Simulation summary

Compound, Symmetry, System, Method, Remark, Result
cadmium stannate (1 0 0) surface, C2/m, 10.0-Å-thick slab, r2SCAN, -, electron affinity 5.06 eV
YAlSi2, P-3m1, "(10-11) surface, 6.7 Å film", vdW-DF2, -, N(E) within ~0.2 eV of EF 0.607 states/eV per atom
AuSn3Sb, P2_1/c, -, HSE06, doubtful: it includes the strain energy of another functional's geometry, enthalpy of formation 0.05 eV atom⁻¹
α-AgGaO2, R-3m, "Cr substituting for Ga, 1 in 7", PBEsol, -, energy of substitution -0.15 eV
Sc4AlN5, I4/m, "neutral N-site vacancy (VN) (next to 2 Al and 4 Sc), simulation box of 30 atoms", HSE06, doubtful, cell spin magnetic moment 0.249 μ_B; maximum local spin moment 0.017 μ_B
ScPd2Ga, P6_3/mmc, -, r2SCAN, -, N(E) within ~0.2 eV of EF 0.605 states/eV per atom
Ba2CaTaO6, C2/m, -, PBEsol, -, enthalpy of formation -2.88 eV atom⁻¹
MgZn2N2 (11-20) surface, P-3m1, 8.3-Å-thick slab, HISS, -, electron affinity 3.69 eV
Cd3Zn3SeTe5, P3m1, -, r2SCAN, -, a-axis lattice constant 4.413 Å; c 21.96 Å
CaAg2GeSi, I4mm, "neutral Si-on-Ge antisite, 25-atom cell", PBEsol, -, N(E) within ~0.4 eV of EF 0.309 states/eV per atom
W4Ir5Zn, P4/mmm, "(110) surface, 7.8 Å film", HSEsol, -, computed band gap Eg 0.00 eV
ZrTiNb2N4, P3m1, -, PET-OMat-S (machine-learned potential), -, arithmetic mean of the Voigt and Reuss shear moduli 135.8 GPa; VRH Young's modulus 350.2 GPa; elastic constant C11 492.7 GPa; elastic constant C12 182.2 GPa; elastic constant C13 153.7 GPa; elastic constant C33 527.6 GPa
PtAgCu3, I4mm, "neutral Ag-on-Pt antisite defect (AgPt), 25-atom supercell, referenced to the pure elements", HSE06, doubtful: it includes the strain energy of another functional's geometry, defect formation energy 0.39 eV
RbKPtTe2, Imm2, "neutral Pt-site vacancy (VPt), simulation box of 40 atoms", HSE06, -, computed largest spacing between adjacent energy levels near the Fermi level 0.893 eV; cell spin magnetic moment 2 μ_B; maximum local spin moment 0.270 μ_B
HfTa3C2As2, P3m1, "(11-20) surface, 6.6 Å film", rev-vdW-DF2, -, WF 4.40 eV
Ba2AuP (11-20) surface, R3m, 11.4-Å-thick slab, r2SCAN, -, "computed direct gap Eg,dir 0.948 eV"